DFT-r2SCAN predicts that the 193Ir Mössbauer parameters of CaIrLa3 in C2, monoclinic has a mean isomer shift against Ir metal of 2.99 mm/s.
DFT-r2SCAN gives the 193Ir Mössbauer parameters of Ir3La4Ni in Pmm2, orthorhombic a mean isomer shift against Ir metal of 2.37 mm/s.
DFT-r2SCAN gives the 193Ir Mössbauer parameters of Ir3RuZr4 in I4/mmm, tetragonal a mean isomer shift against Ir metal of 1.65 mm/s.
DFT-r2SCAN gives the 193Ir Mössbauer parameters of Ir5Sc4Zn in P4/mmm, tetragonal a mean isomer shift against Ir metal of 0.64 mm/s.
DFT-r2SCAN predicts that the 193Ir Mössbauer parameters of Ir5NbTi6 in Cmmm, orthorhombic has a mean isomer shift against Ir metal of 1.36 mm/s.
DFT-r2SCAN predicts that the 193Ir Mössbauer spectrum of YHf2Ir3 in P4/mmm has a mean isomer shift against Ir metal of 1.12 mm/s.
DFT-r2SCAN gives the 193Ir Mössbauer parameters of GaIr3V2 in P4/mmm, tetragonal a mean isomer shift against Ir metal of 0.71 mm/s.
r2SCAN+rVV10 gives the 193Ir Mössbauer parameters of IrNbSe4 in Pmn21, orthorhombic a mean isomer shift against Ir metal of -0.48 mm/s.
DFT-r2SCAN predicts that the 193Ir Mössbauer parameters of Ge2IrNb2Rh in Pm, monoclinic has a mean isomer shift against Ir metal of 1.30 mm/s.
DFT-r2SCAN predicts that the 193Ir Mössbauer parameters of Ir3MgZr2 in P4/mmm, tetragonal has a mean isomer shift against Ir metal of 0.94 mm/s.
DFT-r2SCAN gives the 193Ir Mössbauer parameters of GeIr2La in I41/amd, tetragonal a mean isomer shift against Ir metal of 0.65 mm/s.
DFT-r2SCAN predicts that the 193Ir Mössbauer parameters of Ir2MoRh in Ama2, orthorhombic has a mean isomer shift against Ir metal of 0.71 mm/s.